Calculated properties

Within r2SCAN meta-GGA, a S-on-Si substitution in 4H-SiC (4H structure, charge state +2, at the silicon site coordinated by 4 carbon atoms at 1.88 to 1.89 Å) (remark: such values missed their lab check; the frozen core may make Si's shifts 10 to 20% too large) is found to have an initial-state chemical shift of the Si 2p binding energy with respect to the defect-free host, averaged over 11 atoms located 3.1 Å from the center of the defect of 0.95 eV.
Within r2SCAN meta-GGA, Se on Si's site next to interstitial O in diamond cubic Si (Fd-3m) (charge 0) (remark: such values missed their lab check; one k-point can split like atoms by about 0.3 eV; the frozen core may make Si's shifts 10 to 20% too large) is found to have an initial-state Si 2p core-level binding energy shift relative to the pristine crystal for an atom 4.5 Å from the defect center of 0.09 eV, an initial-state Si 2p core-level binding energy shift relative to the pristine crystal for an atom 4.8 Å from the defect center of -0.08 eV, an initial-state chemical shift of the Si 2p binding energy with respect to the defect-free host, averaged over 2 atoms located 5.0 Å from the center of the defect of 0.15 eV and an initial-state Si 2p core-level binding energy shift relative to the pristine crystal for an atom 5.1 Å from the defect center of 0.06 eV.
Within r2SCAN meta-GGA, a vacancy–vacancy defect pair (Vac_O–Vac_O) in low quartz (SiO2) (q = 0) (remark: such values missed their lab check; the frozen core may make Si's shifts 10 to 20% too large) is found to have an initial-state Si 2p core-level binding energy shift relative to the pristine crystal for an atom 1.9 Å from the defect center of -0.18 eV, an initial-state Si 2p core-level binding energy shift relative to the pristine crystal for an atom 2.0 Å from the defect center of -0.15 eV, an initial-state Si 2p core-level binding energy shift relative to the pristine crystal for an atom 2.1 Å from the defect center of -0.23 eV, an initial-state Si 2p core-level binding energy shift relative to the pristine crystal for an atom 2.9 Å from the defect center of -0.19 eV, an initial-state Si 2p core-level binding energy shift relative to the pristine crystal for an atom 3.7 Å from the defect center of 0.12 eV and an initial-state Si 2p core-level binding energy shift relative to the pristine crystal for an atom 4.7 Å from the defect center of 0.14 eV.